With hybrid DFT (HSE06), we obtain for Ca on Ga's site next to In on Ga's site in β-Ga2O3 (C2/m) (charge 0, spin 1/2, on the Ga site with 6 O at a mean 2.00 Å and the Ga site with 6 O at a mean 2.00 Å, about C1 symmetry, nucleus: Ga with 6 O at 1.94 to 2.08 Å, 4.39 Å from the atom with the most spin) a ⁶⁹Ga quadrupolar coupling constant CQ of 11.7 MHz, a quadrupolar asymmetry parameter ηQ of 0.32, a ∫(ρ↑ − ρ↓) dV over the atom's Voronoi cell of 0.000 electrons and a d-orbital spin population in the atom's PAW sphere of 0.001 electrons. With LAK on r²SCAN geometries, we obtain for an O atom (bonded to 2 In and 2 Zn; 3.21 Å from the defect) at an O vacancy (charge +2; the missing O was bonded to 4 In; nearest metals In at 2.6 Å, In at 2.7 Å, In at 2.7 Å, In at 2.8 Å and Zn at 3.4 Å) in amorphous indium-zinc oxide (1:1 In:Zn) (remark: such values missed their lab check; a learned potential made the glass; includes a lasting rearrangement of the glass) an oxygen-17 quadrupolar coupling C_Q of -2.29 MHz. With hybrid DFT (HSE06), we obtain for V_O near the orthorhombic HfO2(100)/amorphous SiO2 interface (interface 2, depth 5.9 Å into a-SiO2, 2 silicon neighbors) (remark: one site in one model; this method missed its lab check) a Fermi contact coupling of 29Si at the atom carrying the most spin, charge state +1 of -268.3 MHz. Calculations on SiH2Cl* on Si-precovered Ni-terminated δ-Ni2Si(100) (cell axes ordered b < a < c, 13.4 Si per nm²) (surface cell area 1.05 nm²) with rev-vdW-DF2 (remark: this method missed its lab check on clean surfaces; the surface itself rearranges) yield a formation energy relative to SiH4(g), HCl(g) and H2(g) of -1.79 eV and a change in adsorbate binding energy from the clean surface (positive = weakened, negative = strengthened) of 0.91 eV.